First-principles data

Crystal, Space group, System, Method, Remark, Result
cubic GaRhVTi, F-43m, "(1 1 0) facet, 10.8-Å-thick slab", r2SCAN+D3(BJ)-ATM, -, density of states within about 0.2 eV of the Fermi energy 0.310 states/eV per atom; spin polarization around the Fermi energy 63.93 %; maximum spin magnetic moment on a single atom 2.422 Bohr magnetons
tetragonal In5Y4Sr, P4/mmm, "(1 1 0) facet, 10.6-Å-thick slab", DFT (r2SCAN), -, computed energy gap 0.00 eV
orthorhombic Fe2Ti4As3, Amm2, "(0 1 0) facet, 11.1-Å-thick slab", r2SCAN+rVV10, doubtful: it includes the strain energy of another functional's geometry, surface formation energy 1.97 J m⁻²
rhombohedral Ra2AsI, R-3m, "neutral iodine self-interstitial (I(i)), supercell size: 28 atoms", PBEsol+SOC, "doubtful: differences from other cells or methods may come from unequal k-meshes, smearings or other settings", maximum spin magnetic moment on a single atom 0.257 Bohr magnetons
tetragonal Al2CuZr, P4/mmm, "aluminum-site zinc (Zn(Al)), substitution level 1/16", PET-OMAD-S (machine-learned potential), -, ΔE_sub 0.56 eV
tetragonal Ga3AuSc4, P4/mmm, -, DFT (PBEsol), -, compression modulus 92 GPa
rhombohedral Pd2Te3, R-3c, -, PBEsol+DMFT, -, long-time d-shell moment in the paramagnet (maximum over sites) 0.010 Bohr magnetons; largest instantaneous d-electron local moment 0.775 Bohr magnetons
HfN, P63/mmc, "neutral N interstitial, 36-atom cell, N-rich", DFT (PBEsol), -, energy of formation 3.00 eV
Zr6N6TeS2, P-31m, -, PET-OMAD-S (machine-learned potential), -, average volume per atom 15.0 Å³/atom
orthorhombic In6Mg5Sr, Cmmm, "(0 1 0) facet, 21.2-Å-thick slab", DFT (r2SCAN), -, surface formation energy 0.74 J m⁻²
tetragonal Pt2IrCr, P4/mmm, "neutral iridium antisite on the chromium site (Ir(Cr)), 32-atom supercell, referenced to the pure elements", DFT (r2SCAN), doubtful: it includes the strain energy of another functional's geometry, energy of formation 1.95 eV
triclinic AlGaMgSeS2Te, P1, -, hybrid DFT (HSE06), -, mean separation ⟨d⟩ between sulfur and its 3 closest neighbors 2.352 Å